Calculated properties

orthorhombic Si2N2O in No. 36, Al_Si-P_Si complex, charge 0, C1 symmetry, atom: the defect's P, with 1 O and 3 N as neighbours by PBEsol at r2SCAN's lattice -> ωE (stiffest axis, all other atoms clamped) 734 cm^-1
zinc-blende BN, H_i center, charge 0, C3v symmetry, atom: the defect's H, with 1 N and 1 B as neighbours by r²SCAN -> ωE (stiffest axis, all other atoms clamped) 2692 cm^-1, Einstein wavenumber along the intermediate principal axis (all other atoms fixed) 1028 cm^-1, Einstein wavenumber along the softest principal axis (all other atoms fixed) 1027 cm^-1
4H-SiC in No. 186, Mg_Si-F_i complex, 4H polytype, charge +1, C1 but nearly Cs symmetry, atom: the defect's Mg, with 1 F, 4 C and 3 Si as neighbours by r²SCAN (remark: the ground state's spin is unsure) -> ωE (stiffest axis, all other atoms clamped) 529 cm^-1, Einstein wavenumber along the intermediate principal axis (all other atoms fixed) 408 cm^-1, Einstein wavenumber along the softest principal axis (all other atoms fixed) 351 cm^-1
bixbyite In2O3 in No. 206, Mo_In-N_O complex, charge +1, C1 symmetry, atom: the defect's N, with 1 Mo, 3 In and 2 O as neighbours by r²SCAN -> ωE (stiffest axis, all other atoms clamped) 809 cm^-1, Einstein wavenumber along the intermediate principal axis (all other atoms fixed) 390 cm^-1, Einstein wavenumber along the softest principal axis (all other atoms fixed) 353 cm^-1
cubic diamond (C), Be_C-H_i complex, charge 0, Cs symmetry, atom: the defect's H, with 1 C and 1 Be as neighbours by r²SCAN (remark: may depend on the cell's size and k-points) -> ωE (stiffest axis, all other atoms clamped) 2832 cm^-1, Einstein wavenumber along the intermediate principal axis (all other atoms fixed) 2038 cm^-1, Einstein wavenumber along the softest principal axis (all other atoms fixed) 867 cm^-1
o-HfO2 in No. 29, C_O-Mg_Hf complex, charge -1, at a 3-fold site of O, C1 symmetry, atom: the defect's C, with 1 O, 3 Hf and 1 Mg as neighbours by r²SCAN -> ωE (stiffest axis, all other atoms clamped) 800 cm^-1, Einstein wavenumber along the intermediate principal axis (all other atoms fixed) 553 cm^-1, Einstein wavenumber along the softest principal axis (all other atoms fixed) 451 cm^-1
zinc-blende InP in F-43m, Be on In's site next to a vacancy of P, charge 0, Cs symmetry, atom: the defect's Be, with 3 P as neighbours by r²SCAN -> ωE (stiffest axis, all other atoms clamped) 516 cm^-1, Einstein wavenumber along the intermediate principal axis (all other atoms fixed) 513 cm^-1, Einstein wavenumber along the softest principal axis (all other atoms fixed) 317 cm^-1
GaN, Ge_Ga-F_i complex, charge 0, Cs symmetry, atom: the defect's F, with 1 Ge, 2 Ga and 6 N as neighbours by r²SCAN (remark: further local modes may be missing) -> ωE (stiffest axis, all other atoms clamped) 496 cm^-1, Einstein wavenumber along the intermediate principal axis (all other atoms fixed) 480 cm^-1, Einstein wavenumber along the softest principal axis (all other atoms fixed) 422 cm^-1
diamond-cubic Ge in Fd-3m, S on Ge's site next to interstitial H, at the measured lattice, charge +1, C3v symmetry, atom: the defect's H, with 1 Ge as neighbours by r²SCAN (remark: the cell may be too small) -> ωE (stiffest axis, all other atoms clamped) 2115 cm^-1, Einstein wavenumber along the intermediate principal axis (all other atoms fixed) 534 cm^-1, Einstein wavenumber along the softest principal axis (all other atoms fixed) 533 cm^-1
AlAs, Si_Al center, charge +1, Td symmetry, atom: the defect's Si, with 4 As as neighbours by RPBE at r2SCAN's lattice -> highest local vibrational mode (LVM) frequency with only this atom allowed to move (64-site supercell, single-k-point sampling) 343 cm^-1
alpha-quartz SiO2, S_O-F_i complex, charge +1, C1 symmetry, atom: the defect's F, with 1 S, 7 O and 4 Si as neighbours by RPBE at r2SCAN's lattice -> ωE (stiffest axis, all other atoms clamped) 626 cm^-1
m-ZrO2, Cl_O center, charge -1, at a 3-fold site of O, C1 symmetry, atom: the defect's Cl, with 3 Zr and 8 O as neighbours by r²SCAN -> ωE (stiffest axis, all other atoms clamped) 429 cm^-1, Einstein wavenumber along the intermediate principal axis (all other atoms fixed) 271 cm^-1, Einstein wavenumber along the softest principal axis (all other atoms fixed) 186 cm^-1
tetragonal SrTiO3 in No. 140, Mg_Ti-H_i complex, charge -1, Cs symmetry, atom: the defect's H, with 1 O, 1 Mg and 2 Sr as neighbours by r²SCAN (remark: the perfect host has unstable modes in r2SCAN) -> ωE (stiffest axis, all other atoms clamped) 3380 cm^-1, Einstein wavenumber along the intermediate principal axis (all other atoms fixed) 962 cm^-1, Einstein wavenumber along the softest principal axis (all other atoms fixed) 938 cm^-1
theta-Al2O3 in No. 12, H_i center, charge -1, Cs symmetry, atom: the defect's H, with 2 Al as neighbours by r²SCAN -> ωE (stiffest axis, all other atoms clamped) 2042 cm^-1, Einstein wavenumber along the intermediate principal axis (all other atoms fixed) 1787 cm^-1, Einstein wavenumber along the softest principal axis (all other atoms fixed) 1208 cm^-1
diamond cubic Si in Fd-3m, Se on Si's site next to interstitial Cl, charge 0, Cs symmetry, atom: the defect's Cl, with 1 Si as neighbours by r²SCAN (remark: a nearby empty level may soften the modes too much) -> ωE (stiffest axis, all other atoms clamped) 434 cm^-1, Einstein wavenumber along the intermediate principal axis (all other atoms fixed) 107 cm^-1, Einstein wavenumber along the softest principal axis (all other atoms fixed) 69 cm^-1